First-principles data

## monoclinic SiGe2N4 in P21/m, monoclinic, neutral Si vacancy defect, 28-atom cell
GGA-PBEsol results
mean outward shift of the defect site's first shell of neighbours: 0.060 Å
largest shift of a host atom: 0.217 Å

## half-Heusler LiGaSi
vdW-DF-C09 results
bulk modulus: 61 GPa

## tetragonal PbTiO3 in P4mm, neutral O vacancy (next to 2 Ti), under +2% of biaxial strain in the (001) plane, 40-atom cell, from the pure elements
GGA-PBE results
remark: doubtful: it includes the strain energy of another functional's geometry
formation energy: 4.61 eV

## hexagonal CdH2O2, 2D form, 2 layers
r2SCAN+rVV10 results
electron affinity: 2.01 eV

## TiN (titanium nitride), Ti-site Mo, 1 in 16
GGA-PBEsol results
lattice constant a: 4.211 Å
mean distance from the doped site to its 6 nearest neighbours: 2.144 Å
change in volume per atom: 0.329 %

## InGaAlSb3 in Imm2, (100) surface, 4.4 Å film
GGA-PBEsol results
mean distance to the nearest neighbour: 2.652 Å
distance between the film's outermost nuclei: 2.950 Å
shortest distance between two atoms: 2.609 Å

## Hf2ZrSe6 in R-3
SevenNet-l3i5+D3(BJ) (machine-learned potential) results
volume: 24.6 Å³ per atom

## L12 AgPt3, (111) surface plane, 4.5 Å film
WC results
density of states within about 0.2 eV of the Fermi level: 1.269 states/eV per atom

## WCrB8 in C2/m, neutral B vacancy (site 1 of 4), 30-atom cell, from the pure elements
GGA-PBE results
formation energy: 2.82 eV

## trigonal Ge5SiC2 in P3m1, trigonal
GGA-PBEsol results
formation energy: 0.52 eV per atom

## hexagonal WVS4 in P-6m2, hexagonal, vanadium-site Sb, 1 in 4
MACE-MPA-0 (machine-learned potential) results
remark: doubtful: it includes the strain energy of another functional's geometry
substitution energy: 4.20 eV

## tetragonal Sc6GaAlC2 in P4/mmm, tetragonal, neutral native Ga interstitial, 30-atom cell
GGA-PBEsol results
largest shift of a host atom: 1.091 Å